DFT results

We ran DFT (r2SCAN) on a freestanding sheet of TaNbW2S8 (remark: doubtful: it includes the strain energy of another functional's geometry) and found that its ΔE_mix vs. isostructural 2D NbWS4 and 2D TaWS4 is -0.381 meV per atom.